Simulation summary

Calculations on a two-dimensional structure of HfSSe₅Sn₂ (uniaxial Δa/a_0 = +1% at fixed transverse dimensions, with a the shortest lattice vector) with PET-OMat-S (machine-learned potential) yield an energy relative to the unstrained structure of 0.780 meV/atom and an in-plane uniaxial stress (+ tensile, − compressive) of 0.585 N/m.